{"formula": "GeTe (germanium telluride)", "sg": "R3m", "case": "polar rhombohedral structure, in compression along [10-10], other stresses relaxed", "xc": "RPBE", "remark": "not checked against measurements; the functionals may not fail in the same way; in r2SCAN an instability sets in before the peak", "ideal compressive strength (first maximum of the true stress) [GPa]": 3.69, "compressive engineering strain at peak stress [%]": 8}